Simulation summary

Crystal & Symmetry & Functional & Remark & Result \\
\hline
Ag$_{3}$NiNbO$_{5}$ & P$\bar{1}$, no. 2 & r2SCAN+U & - & enthalpy of formation -1.40 eV/atom \\
InBS$_{3}$ & Cc, no. 9 & r2SCAN+rVV10 & - & net magnetization 0.00 μB/atom \\
Bi2WO7 & Pca21 & r2SCAN+rVV10 & - & max. atomic moment 0.58 μ_B; saturation magnetization 0.00 T; FM stabilisation energy against the most favourable competing order -7 meV per magnetic atom \\
Ca3Ga3As4 & C2/m & r2SCAN & - & calculated density 4.43 g/cm^3; ΔE vs. competing phases 92 meV/atom; atomization energy per atom 3.48 eV/atom \\
Ru3S5F2 & P21/c & r2SCAN+rVV10 & the magnetic order is undecided & max. atomic moment 0.72 μ_B; saturation magnetization 0.08 T; absolute value of the spin polarization at E$_{F}$ 82 %; FM stabilisation energy against the most favourable competing order 1 meV per magnetic atom \\
CoRu & P6$_{3}$/mmc, no. 194 & r2SCAN & - & calculated energy gap 0.00 eV \\
Cu$_{7}$MgRh$_{6}$O$_{14}$ & P$\bar{1}$, no. 2 & r2SCAN & - & bulk modulus B$_{0}$ 172 GPa \\
V$_{2}$CuSn & P4mm, no. 99 & r2SCAN & - & calculated density 7.70 g/cm^3; ΔE vs. competing phases 146 meV/atom; atomization energy per atom 4.11 eV/atom; D(E$_{F}$) 0.24 per eV per atom \\